Calculated properties

We ran GW (G0W0 from r2SCAN) on cubic Rb3VTe4 (I-43m, no. 217) and found that its calculated smallest direct gap is 2.267 eV.